Simulation summary

compound  space group  case  method  remark  substitution energy [eV]
Cu2ZnGeTe4  I-4  Ag(Zn), 1 in 5  LDA  doubtful: it includes the strain energy of another functional's geometry  0.77
L12 TiIr3  -  vanadium at the Ir position, 1 in 24  r²SCAN+SOC  doubtful: it includes the strain energy of another functional's geometry  0.41
Sc2Cu2Zn  P4/mbm  In(Zn), 1 in 6  SG4  doubtful: it includes the strain energy of another functional's geometry  -0.76
Ca2Zn4Ga3Al  C222  Ge substituting for Ga (5-fold site), 1 in 9  r²SCAN  -  -0.20